Calculated properties

DFT-r2SCAN run on amorphous ternary oxide containing indium and zinc in a mole ratio of 1 to 2, O atom (bonded to 2 In and 2 Zn; 3.56 Å from the defect) at an O vacancy holding one H (charge -1; as H on metal; the missing O was bonded to 4 Zn; nearest metals Zn at 1.7 Å, Zn at 1.8 Å, Zn at 2.3 Å, Zn at 3.2 Å and Zn at 3.4 Å) (remark: such values missed their lab check; a learned potential made the glass; it may ionize in a larger cell; metals trap two of the electrons, and in HSE06 such forms are almost never as stable as charge +1; includes a lasting rearrangement of the glass) finished: C_Q (e²qQ/h) of ¹⁷O = 2.03 MHz, EFG asymmetry parameter η = 0.37
LAK on r2SCAN geometries run on amorphous ternary oxide containing indium and gallium in a mole ratio of 2 to 1, O atom (bonded to 3 In; 3.72 Å from the defect) at an O vacancy (charge +2; the missing O was bonded to 2 In and 2 Ga; nearest metals Ga at 2.3 Å, Ga at 2.3 Å, In at 2.4 Å, In at 2.4 Å and In at 3.6 Å) (remark: such values missed their lab check; a learned potential made the glass) finished: C_Q (e²qQ/h) of ¹⁷O = 4.38 MHz
HSE06 on r2SCAN geometries run on non-crystalline In–Ga–Zn oxide with [In]:[Ga]:[Zn] = 10:1:1, O atom (neighbours In at 2.15 Å (which has 5 O), In at 2.16 Å (5 O), In at 2.16 Å (4 O), In at 2.52 Å (5 O); 2.48 Å from the defect) at an O vacancy holding one H (charge -1; as H on metal; the missing O was bonded to 3 In and 1 Ga; nearest metals In at 1.8 Å, Ga at 1.9 Å, In at 2.4 Å, In at 2.8 Å and In at 3.4 Å) (remark: such values missed their lab check; a learned potential made the glass; it may ionize in a larger cell; metals trap two of the electrons, and in HSE06 such forms are almost never as stable as charge +1) finished: C_Q (e²qQ/h) of ¹⁷O = 3.45 MHz, EFG asymmetry parameter η = 0.50
HSE06 on r2SCAN geometries run on amorphous ternary oxide containing gallium and zinc in a mole ratio of 2 to 1, O atom (bonded to 3 Ga; 3.03 Å from the defect) at interstitial H (charge -1; as a hydroxyl; nearest metals Ga at 2.4 Å, Zn at 2.5 Å, Zn at 2.6 Å, Zn at 2.6 Å and Ga at 2.7 Å) (remark: such values missed their lab check; a learned potential made the glass; metals trap two of the electrons; includes a lasting rearrangement of the glass) finished: C_Q (e²qQ/h) of ¹⁷O = 5.93 MHz
HSE06 on r2SCAN geometries run on amorphous Ga-Zn oxide (Ga:Zn = 1:1), O atom (bonded to 2 Ga and 1 Zn at 1.83 to 1.96 Å), defect-free, quenched sample 8 (remark: such values missed their lab check; a learned potential made the glass; the sign means little, as η is near 1) finished: C_Q (e²qQ/h) of ¹⁷O = 4.95 MHz
DFT-r2SCAN run on amorphous ternary oxide containing indium and zinc in a mole ratio of 2 to 1, O atom (bonded to 3 In and 1 Zn; 3.20 Å from the defect) at an O vacancy (charge 0; the missing O was bonded to 3 In; nearest metals In at 1.7 Å, In at 2.3 Å, In at 2.5 Å, In at 3.0 Å and In at 3.2 Å) (remark: such values missed their lab check; a learned potential made the glass; the structure isn't a minimum in HSE06) finished: C_Q (e²qQ/h) of ¹⁷O = -2.14 MHz, EFG asymmetry parameter η = 0.43
HSE06 on r2SCAN geometries run on non-crystalline In–Ga–Zn oxide with [In]:[Ga]:[Zn] = 1:2:1, O atom (bonded to 2 Ga and 1 Zn; 3.38 Å from the defect) at interstitial H (charge -1; as H on metal; nearest metals Ga at 1.7 Å, In at 2.1 Å, Zn at 3.5 Å, Ga at 3.6 Å and Ga at 3.8 Å) (remark: such values missed their lab check; a learned potential made the glass; usually not the lowest form at this charge; includes a lasting rearrangement of the glass) finished: C_Q (e²qQ/h) of ¹⁷O = 6.23 MHz
LAK on r2SCAN geometries run on non-crystalline In–Ga–Zn oxide with [In]:[Ga]:[Zn] = 5:1:6, O atom (bonded to 1 In and 3 Zn; to 1 In and 2 Zn without the defect; 3.15 Å from the defect) at an O vacancy holding one H (charge -1; as H on metal; the missing O was bonded to 2 In and 2 Zn; nearest metals Zn at 1.8 Å, In at 1.9 Å, In at 1.9 Å, Zn at 2.5 Å and Zn at 3.1 Å) (remark: such values missed their lab check; a learned potential made the glass; the structure isn't a minimum in HSE06; metals trap two of the electrons, and in HSE06 such forms are almost never as stable as charge +1) finished: C_Q (e²qQ/h) of ¹⁷O = 4.00 MHz